| crystal | symmetry | system | functional | remark | result |
|---|---|---|---|---|---|
| Cd$_4$Te$_3$Se | Pmm2 | Mn replacing Cd ($\mathrm{Mn_{Cd}}$), site 1a at 0 0 0 | r2SCAN+rVV10 with HSE06 band edges | further charges may be stable | number of unpaired spins in charge state 0 5 |
| dolomite-type MgSn(BO$_3$)$_2$ | - | Mg vacancy ($\mathrm{V_{Mg}}$) | r2SCAN with HSE06 band edges | further charges may be stable | number of unpaired spins in charge state -1 1; number of unpaired spins in charge state -2 0.00 |
| cassiterite (SnO$_2$) | - | Pd replacing Sn ($\mathrm{Pd_{Sn}}$) | r2SCAN with HSE06 band edges | further charges may be stable | number of unpaired spins in charge state +1 1; number of unpaired spins in charge state 0 0.00 |
| AgZn$_2$AlTe$_4$ | I$\bar{4}$2m | In replacing Zn ($\mathrm{In_{Zn}}$) | r2SCAN+rVV10 with HSE06 band edges | - | number of unpaired spins in charge state +1 0.00; number of unpaired spins in charge state 0 1; number of unpaired spins in charge state -1 0.00 |
| As2SO6 | P21212 | interstitial Cu | r2SCAN+rVV10 with HSE06 band edges | - | number of unpaired spins in charge state +2 1; number of unpaired spins in charge state +1 0.00; number of unpaired spins in charge state 0 1; number of unpaired spins in charge state -1 0.00 |
| Ba$_2$TiS$_4$ | P2$_1$/m | Ta replacing Ti ($\mathrm{Ta_{Ti}}$) | r2SCAN+rVV10 with HSE06 band edges | further charges may be stable | number of unpaired spins in charge state +1 0.00; number of unpaired spins in charge state 0 1 |
| Mg2CdTe3 | Cc | Al on Mg's site, site 4a at 0 0.08 0 | r2SCAN+rVV10 with HSE06 band edges | - | number of unpaired spins in charge state +1 0.00; number of unpaired spins in charge state 0 1; number of unpaired spins in charge state -1 0.00 |
| AgBi3O2(PO4)2 | P1 | Sr on Ag's site | r2SCAN with HSE06 band edges | - | number of unpaired spins in charge state +1 0.00; number of unpaired spins in charge state 0 1; number of unpaired spins in charge state -1 0.00 |
| sulvanite-type Cu$_3$VTe$_4$ | - | vanadium self-interstitial | r2SCAN+rVV10 with HSE06 band edges | further charges may be stable | number of unpaired spins in charge state +2 3 |
| TmOI | P4/nmm | Te replacing I ($\mathrm{Te_{I}}$) | r2SCAN+rVV10 with HSE06 band edges | - | number of unpaired spins in charge state +2 1; number of unpaired spins in charge state +1 0.00; number of unpaired spins in charge state 0 1; number of unpaired spins in charge state -1 0.00 |
| Cd$_4$SeS$_3$ | R3m | Cd vacancy ($\mathrm{V_{Cd}}$), site 3a at 0 0 0 | r2SCAN+rVV10 with HSE06 band edges | further charges may be stable | number of unpaired spins in charge state +2 0.00; number of unpaired spins in charge state -1 1; number of unpaired spins in charge state -2 0.00 |
| LaAgOTe | P4/nmm | O-on-Te antisite defect ($\mathrm{O_{Te}}$) | r2SCAN with HSE06 band edges | - | number of unpaired spins in charge state 0 0.00; number of unpaired spins in charge state -2 0.00; number of unpaired spins in charge state -3 1; number of unpaired spins in charge state -4 0.00 |